Calculated properties

InGaZnO₄ (amorphous, quench rate = 270 K/ps), O atom (bonded to 1 In, 1 Ga and 1 Zn; to 2 In, 1 Ga and 1 Zn without the defect; 1.55 Å from the defect) at interstitial H (charge -1; as a hydroxyl; nearest metals Zn at 2.6 Å, In at 2.7 Å, In at 2.7 Å, In at 2.7 Å and In at 2.9 Å) / LAK on r²SCAN geometries (remark: such values missed their lab check; a learned potential made the glass; it may ionize in a larger cell; metals trap two of the electrons, and in HSE06 such forms are almost never as stable as charge +1) / electric quadrupole coupling constant C_Q of the O-17 nucleus 2.72 MHz
low quartz (SiO₂), F-C pair (Fᵢ–C_{O}), charge 0, spin 1/2, about C1 symmetry, nucleus: O with 2 Si at 1.61 Å, 2.86 Å from the atom with the most spin / r²SCAN on HSE06 geometries (remark: in a test radical the isotropic part was over 25% off the all-electron value) / isotropic ¹⁷O hyperfine constant A_iso -3.96 MHz / anisotropic ¹⁷O hyperfine coupling constant b (A∥ = a + 2b) -3.67 MHz